DFT results

* HfMoO4 (hafnium molybdenum oxide) (No. 65), neutral O vacancy defect: r²SCAN with the RPA's correction V_O formation energy (RPA-corrected) 5.63 eV
* GeSiO4 (No. 82), neutral O vacancy defect: r²SCAN with the RPA's correction V_O formation energy (RPA-corrected) 4.20 eV
* delafossite AgLuO2, neutral O vacancy defect: r²SCAN with the RPA's correction V_O formation energy (RPA-corrected) 4.76 eV
* ZnInAlO4 (R3m), neutral O vacancy: r²SCAN with the RPA's correction V_O formation energy (RPA-corrected) 4.83 eV
* orthorhombic InLaO3 (No. 62), neutral O vacancy defect: r²SCAN with the RPA's correction V_O formation energy (RPA-corrected) 5.22 eV
* wurtzite BeO, neutral O vacancy defect: r²SCAN with the RPA's correction V_O formation energy (RPA-corrected) 8.06 eV
* scheelite WSrO4, neutral O vacancy defect: r²SCAN with the RPA's correction V_O formation energy (RPA-corrected) 5.56 eV
* wolframite-type WMgO4 (No. 13), neutral O vacancy defect: r²SCAN with the RPA's correction V_O formation energy (RPA-corrected) 5.60 eV
* Pb2MoO5 (lead molybdenum oxide) (No. 12), neutral O vacancy defect: r²SCAN+rVV10 with the RPA's correction V_O formation energy (RPA-corrected) 4.35 eV
* double perovskite TaCrCa2O6, neutral O vacancy defect: r²SCAN+U with the RPA's correction V_O formation energy (RPA-corrected) 6.34 eV
* MgCdZn2O4 (magnesium cadmium zinc oxide) (No. 121), neutral O vacancy defect: r²SCAN with the RPA's correction V_O formation energy (RPA-corrected) 4.16 eV
* NiIrO4 (nickel iridium oxide) (No. 65), neutral O vacancy defect: r²SCAN with the RPA's correction V_O formation energy (RPA-corrected) 2.44 eV
* mullite-type Al4Bi2O9, neutral O vacancy defect: r²SCAN with the RPA's correction V_O formation energy (RPA-corrected) 5.14 eV
* Ca3LaMn2O8 (calcium lanthanum manganese oxide) (No. 38), neutral O vacancy defect: r²SCAN with the RPA's correction V_O formation energy (RPA-corrected) 3.94 eV
* NaBiO2 (sodium bismuth oxide) (No. 15), neutral O vacancy defect: r²SCAN with the RPA's correction V_O formation energy (RPA-corrected) 3.54 eV
* LaPd3O4 (lanthanum palladium oxide) (No. 223), neutral O vacancy defect: r²SCAN with the RPA's correction V_O formation energy (RPA-corrected) 2.66 eV